AbA AbA-stacked bilayer of WSSe (S-W-Se from the bottom) over WSSe (Se-W-S from the bottom), under +4% biaxial strain, stacking listed bottom to top, anions in uppercase | DFT (LDA) (remark: not checked against measurements) | energy relative to AbA BcB stacking 81.31 meV per unit cell | interlayer spacing between the facing atomic planes 3.643 Å
bilayer of H-MoSTe (S-Mo-Te from the bottom) on H-MoSTe (Te-Mo-S from the bottom) midway between AbA BcB and AbA CaC stacking, anion positions in capital letters, lowest atomic plane first | rev-vdW-DF2 (remark: not checked against measurements; sensitive to the choice of valence shells) | energy relative to AbA BcB stacking 19.40 meV per unit cell | interlayer spacing between the facing atomic planes 3.024 Å
bilayer of MoSSe (S-Mo-Se from the bottom) on MoSSe (Se-Mo-S from the bottom) with its upper layer shifted 1/6 of the cell's long diagonal from AbA AbA stacking, at +2% biaxial strain, sites lettered from the bottom, anions in capitals, AbA BcB is at 1/3 | r2SCAN+rVV10 (remark: not checked against measurements) | energy relative to AbA BcB stacking 51.33 meV per unit cell | interlayer spacing between the facing atomic planes 3.419 Å | electrostatic potential step (vacuum above minus below) -11.6 mV
bilayer of H-WSTe (S-W-Te from the bottom) with its upper layer shifted 5/12 of the cell's long diagonal from AbA AbA stacking, sites lettered from the bottom, anions in capitals, AbA BcB is at 1/3 | r2SCAN+rVV10 (remark: not checked against measurements; rough, as the gap is nearly or fully closed) | energy relative to AbA BcB stacking 11.13 meV per unit cell | interlayer spacing between the facing atomic planes 3.377 Å | electrostatic potential step (vacuum above minus below) 2700.5 mV